Crystal & Space group & Case & Theory & Remark & Result & lab value \\
\hline
SrCaH4 & Pmn21 & - & HSE06@PBE & - & calculated minimum direct band gap 4.919 eV & - \\
gamma-iron & - & - & MACE-MPA-0 (machine-learned potential) & not the ground state & compression modulus 63 GPa & bulk modulus = 127 GPa (fcc, zero-pressure value from linear pressure fit, synchrotron X-ray diffraction) \\
tetragonal BiTaSe$_{4}$ & I4$_{1}$/a & - & DFT (LDA) & - & directional harmonic mean hole mass ⟨1/m$_{h}$*⟩⁻¹ 0.472 m_0 & - \\
hexagonal Ba$_{3}$SrTa$_{2}$O$_{9}$ & P6$_{3}$/mmc & -0.8% (10-10) biaxial strain & DFT (PBEsol) & - & m$_{e}$* 1.27 m_0 & - \\